Simulation summary

Formula & Symmetry & Theory & ΔEf [eV per atom] \\
\hline
TiNbC2 & R3m, no. 160 & TM & -0.62 \\